P/Ni(111) (single adatom) by RPBE => shortest interatomic distance to Ni at the top of the lowest hopping barrier 2.11 angstrom, saddle-point height over the outermost atom of the clean surface, lowest-energy hopping path 1.54 angstrom, net Bader charge at the saddle point of the lowest-energy hopping path -0.16 e, Hirshfeld spin moment (absolute value) of the diffusing adatom at the top of the lowest hopping barrier 0.02 μB
a single Ni adatom on two layers of pseudomorphic Ni on Cu(111) by PBEsol (remark: the added element's arrangement is assumed) => shortest interatomic distance to Ni at the top of the lowest hopping barrier 2.20 angstrom, saddle-point height over the outermost atom of the clean surface, lowest-energy hopping path 1.64 angstrom, net Bader charge at the saddle point of the lowest-energy hopping path 0.06 e, Hirshfeld spin moment (absolute value) of the diffusing adatom at the top of the lowest hopping barrier 0.85 μB